Computed values

1. Ta<sub>2</sub>C, (11-20) thin film, t ≈ 8 Å, outermost Ta atoms replaced with Zr: DFT-PBEsol D(E) averaged from about 0.2 eV below to about 0.2 eV above E<sub>F</sub> 0.877 states/eV per atom
2. B2 AlRu(1 1 0) slab in Pm-3m, 4.2 Å thick film: DFT-PBEsol (remark: doubtful) D(E) averaged from about 0.2 eV below to about 0.2 eV above E<sub>F</sub> 1.599 states/eV per atom
3. AgCo<sub>3</sub> in I4/mmm: DFT-PBE D(E) averaged from about 0.2 eV below to about 0.2 eV above E<sub>F</sub> 1.336 states/eV per atom, Fermi-surface average of v<sub>F</sub> 2.535 10⁵ m/s, degree of spin polarisation around E<sub>F</sub> -77.52 %, maximum local spin moment 1.785 μ_B
4. Al<sub>2</sub>Ni(0 0 1) slab in Immm, 4.0 Å thick film: PW91 D(E) averaged from about 0.2 eV below to about 0.2 eV above E<sub>F</sub> 0.787 states/eV per atom